Calculated properties

amorphous AlF3, reaction Al* + 3 F* + H(Me2amd)(g) → Al vacancy + AlF2(Me2amd)(g) + HF(g) (Me2amd = N,N'-dimethylacetamidinate) at a top Al atom (originally bonded to 5 F), 1.39 nm² cell
functional: ωB97M-V//r2SCAN+rVV10
remark: r2SCAN+rVV10 missed its lab check on which materials etch; one site of one small amorphous model
overall reaction energy per atom removed: 3.80 eV

LiF(100), reaction Li* + F* + Zn(C2H5)2(g) → Li vacancy + Li(C2H5)(g) + ZnF(C2H5)(g) at a top Li atom (originally bonded to 5 F), 1.18 nm² cell
functional: r2SCAN+rVV10
remark: this method missed its lab check on which materials etch
overall reaction energy per atom removed: 5.70 eV

amorphous HfO2 with 6.7 F per nm², reaction Hf* + 4 F* + C2H6(g) → Hf vacancy + HfF3(C2H5)(g) + HF(g) at a top Hf atom (originally bonded to 5 F and 1 O), 1.19 nm² cell
functional: r2SCAN+rVV10
remark: this method missed its lab check on which materials etch; one patch of a glass that a learned potential made; the surface is metastable, as it has a lower form
overall reaction energy per atom removed: 6.66 eV

HfF4 in its bulk form (space group C2/c), etch reaction HfF4(s) + THF(g) → HfF4(THF)(g)
functional: r2SCAN+rVV10
overall reaction energy per atom removed: 1.62 eV

LaF3(0001), reaction La* + 3 F* + 2 CH4(g) → La vacancy + LaF(CH3)2(g) + 2 HF(g) at a top La atom (originally bonded to 9 F), 1.33 nm² slab cell
functional: RPBE//r2SCAN+rVV10
remark: r2SCAN+rVV10 missed its lab check on which materials etch
overall reaction energy per atom removed: 8.64 eV

In2O3 in its bulk form (space group Ia-3), etch reaction 1/2 In2O3(s) + 3 CH3COOH(g) → In(CH3COO)3(g) + 1.5 H2O(g)
functional: RPBE//r2SCAN+rVV10
remark: only r2SCAN+rVV10 has a lab check's verdict
overall reaction energy per atom removed: -0.43 eV

LaCl3 in its bulk form (space group P63/m), etch reaction LaCl3(s) + THF(g) → LaCl3(THF)(g)
functional: HSE06-D3(BJ)//r2SCAN+rVV10
remark: only r2SCAN+rVV10 has a lab check's verdict
overall reaction energy per atom removed: 2.33 eV

a-AlOF, reaction Al* + 3 F* + CH3OH(g) → Al vacancy + AlF2(OCH3)(g) + HF(g) at a top Al atom (originally bonded to 4 F and 2 O), rebuilt surface geometry, in-plane cell area 1.39 nm²
functional: RPBE//r2SCAN+rVV10
remark: r2SCAN+rVV10 missed its lab check on which materials etch; one site of one small amorphous model
overall reaction energy per atom removed: 3.56 eV

HfF4(100), reaction Hf* + 4 F* + 4 CH3OH(g) → Hf vacancy + Hf(OCH3)4(g) + 4 HF(g) at a top Hf atom (originally bonded to 6 F), 1.52 nm² cell
functional: ωB97M-V//r2SCAN+rVV10
remark: r2SCAN+rVV10 missed its lab check on which materials etch
overall reaction energy per atom removed: 5.46 eV

fluorinated α-Al2O3(0001) with 10.2 F/nm², reaction Al* + 3 F* + 2 Hacac(g) → Al vacancy + AlF(acac)2(g) + 2 HF(g) at a top Al atom (originally bonded to 3 F and 3 O), rebuilt surface geometry, in-plane cell area 1.37 nm²
functional: ωB97M-V//r2SCAN+rVV10
remark: r2SCAN+rVV10 missed its lab check on which materials etch; the starting site has a lower form; the surface has many rebuilt forms, and lower ones may exist
overall reaction energy per atom removed: 3.40 eV

MgCl2 in its bulk form (space group R-3m), etch reaction MgCl2(s) + CF3COOH(g) → MgCl(CF3COO)(g) + HCl(g)
functional: RPBE//r2SCAN+rVV10
remark: only r2SCAN+rVV10 has a lab check's verdict
overall reaction energy per atom removed: 1.38 eV

NiCl2 in its bulk form (space group R-3m), etch reaction NiCl2(s) + HCOOH(g) → NiCl(HCOO)(g) + HCl(g)
functional: RPBE//r2SCAN+rVV10
remark: only r2SCAN+rVV10 has a lab check's verdict
overall reaction energy per atom removed: 1.37 eV